When a (100)-oriented surface of Ca6AuAg (I4/mmm) (slab thickness = 7.8 Å) is calculated with DFT-r2SCAN, the work function is 2.82 eV. When the (110) surface of RuIr8 (I4/mmm) (17.2 Å film) is calculated with DFT-PBEsol, the density of states within about 0.2 eV of the Fermi level is 0.897 states/eV per atom.